First-principles data

r2SCAN run on CoNi3 [R-3m] finished: lowest optical phonon at the zone centre (negative if imaginary) = 106.4 cm⁻¹
PET-MAD-S 1.6 (machine-learned potential) run on Sc3Rh7P4 [C2/m], neutral Rh vacancy (V_Rh) (site 2 of 4), 28-atom simulation cell, with respect to the elemental phases finished: formation energy = 1.94 eV
r2SCAN run on MgZn2Hg2S3Se2 [C2] finished: volume = 23.9 Å³/atom
HSE06 run on Rb2CrH5 [P4/mmm], neutral H vacancy (V_H) (2-fold site), 32-atom simulation cell, with respect to the elemental phases (remark: not the ground state; doubtful: it includes the strain energy of another functional's geometry) finished: formation energy = 0.85 eV